Computed values

Crystal	Case	Method	Remark	Result
β-Si3N4(0001) with respective NH2 and NH surface densities of 6.0 and 6.0 nm⁻²	reaction N-H* + Ge(NMe2)4 → N-Ge(NMe2)3* + HNMe2 (first ligand exchange), calculated in a cell of 1.50 square nanometers	HSE06-D3(BJ)//r2SCAN+rVV10 with a ωB97M-V cluster correction	not checked against measurements	reactant adsorption energy (negative if bound) -0.77 eV; net energy change from isolated reactants to isolated products -0.38 eV; pre-desorption reaction energy E_rxn (vs. separated reactants) -0.85 eV; gaseous product desorption energy 0.47 eV
adsorbate-free Si0.5Ge0.5(100)-p(2×2) (buckled dimers)	etch step CH3Cl(g) → CH3 (on 1 Ge) + Cl (on 1 Si) (CH3Cl breaking its C-Cl bond), computational cell spanning 1.22 nm² in the surface plane	rev-vdW-DF2//r2SCAN+rVV10	not checked against measurements; one random arrangement of the alloy	activation barrier relative to the adsorbed reactants 0.20 eV; relative TS energy (separated reactants = 0) -0.33 eV; ΔE‡_rev 2.11 eV; overall barrier height (largest energy of any state relative to any preceding state) 0.20 eV
gallium interstitial in amorphous Ta39Al14N47	largest interstitial voids as initial sites, relaxed, arithmetic mean over sites	PBEsol on r2SCAN geometries	the same calculation in r2SCAN missed its lab check; a learned potential made the glass; other atoms move most in some hops; single hops understate the barrier to diffusion	smallest single-jump activation barrier 1.14 eV; solution energy at the saddle point of the lowest-barrier hop, relative to bulk Ga 2.62 eV
amorphous 4:1:1 indium-gallium-zinc oxide	O atom (bonded to 1 In, 1 Ga and 1 Zn; to 1 In, 1 Ga and 2 Zn without the defect; 3.29 Å from the defect) at an O vacancy holding one H (charge +1; as H on metal; the missing O was bonded to 3 In; nearest metals In at 2.1 Å, In at 2.3 Å, In at 2.5 Å, In at 3.1 Å and In at 3.2 Å)	r2SCAN	such values missed their lab check; a learned potential made the glass	¹⁷O NMR quadrupolar coupling parameter C_Q -3.00 MHz; asymmetry ηQ of the quadrupole coupling tensor 0.71
a free-standing (112) film of 8 cation layers cut from tetragonal (P42/nmc) Hf0.5Zr0.5O2	indexed on a 3.6 × 3.6 × 5.2 Å cell, Hf and Zr in alternate planes, with 1 × (O replaced by 2 F) on each face per 37 Å² cell	PBEsol on r2SCAN+rVV10 geometries	not checked against measurements; it may have no barrier to the lower form; only metastable	γ_surf (mean of both faces, relative to the crystal and free HF and H2O at 0 K) 0.30 J m⁻²; relative energy ΔE with the bulk m-phase (P21/c) and isolated HF and H2O at 0 K as reference states 193.0 meV per cation; absolute value of the vacuum-level discontinuity across the film 0.20 eV
P3̅m1 HfS2 with V at 1.7×10²¹ cm⁻³ on 11.1% of Hf sites	bulk layered material, ordered neutral dopants, lattice constants fixed at pristine r2SCAN+rVV10 values, SOC neglected	TASK on r2SCAN+rVV10 geometries	not checked against measurements; one dopant per cell can't show mixed charge states	number of free charge carriers in the host bands per impurity atom 0.00
amorphous Ga-Zn oxide (Ga:Zn = 5:1)	O atom (bonded to 3 Ga; 2.19 Å from the defect) at an O vacancy (charge +2; the missing O was bonded to 3 Ga; nearest metals Ga at 2.0 Å, Ga at 2.2 Å, Ga at 2.2 Å, Ga at 3.1 Å and Ga at 3.6 Å)	LAK on r2SCAN geometries	such values missed their lab check; a learned potential made the glass	¹⁷O NMR quadrupolar coupling parameter C_Q 5.94 MHz
2H-molybdenum diselenide	Pb incorporated on the Mo sublattice	HSE06	a less sure level	E_ZPL (electron capture, initial charge 0) 0.89 eV; E_rel (e⁻ capture at q = 0) 0.02 eV; photoluminescence peak energy for radiative recombination of a conduction-band electron with the defect in charge state 0 0.87 eV; luminescence band width at 300 K for capture of an electron by the defect with charge 0 0.08 eV
(2×2)-O/Ru(0001), 0.25 ML in hcp hollow sites	band of the C-H stretch of CH bonded to two C and Ru (8 modes per cell) at the reacting site after the step RuCp2 → C10H9Ru* + H* (RuCp2 dissociates at a C-H bond of a ring), cell covering 1.0 square nanometres	PBEsol	not checked against measurements; the product may have lower forms	out-of-plane IR intensity per cell 3.2 km/mol
clean (110) surface of GaAs	reaction H2 → H* + H* (dissociative adsorption), cell cross-section 1.35 nm² parallel to the surface	HSE06-D3(BJ)//r2SCAN+rVV10	r2SCAN+rVV10 missed its lab check on barriers	activation barrier relative to the adsorbed state 1.34 eV; saddle-point energy relative to the separated reactants 1.23 eV; backward reaction barrier 0.88 eV; energetic span δE, max(Ej − Ei) with state j after state i 1.34 eV
bare C54-phase TiSi2(001)	C atom (in C2H6N; bonded to 3 H and N; one of 2 alike) of reacted ZrCp(NMe2)3 (split into C9H17N2Zr (on Si and Ti) and C2H6N (on Ti)), areal coverage of 0.64 per square nanometer	PBEsol ΔSCF on r2SCAN+rVV10 geometries	its lab check passed, but had no case like this; the thin slab distorts; the surface is metastable, as it has a lower form; other products may be lower	EB(C 1s) (EF = 0, calibrated to one experimental line) 285.35 eV
the third transition state in the aqueous cleavage of the Si-O bond of Si(OH)2F-OH by acid hydrolysis with H3O⁺	3 further explicit waters, etchant at 1 mol/L, associative path; at this point: H transfer	B3LYP-D4/C-PCM	-	Si–O distance to the leaving group 1.910 angstrom; imaginary frequency magnitude 438 cm⁻¹